Computed values

- SnS2(0001) on top of In6WO12(0001): r2SCAN+rVV10 work of separation 0.37 J/m², shortest distance across 3.01 Å, interface dipole -0.44 eV